GLLB-SC gives Cu₂AlBS₄ in I-4 a calculated GLLB-SC band gap of 3.59 eV.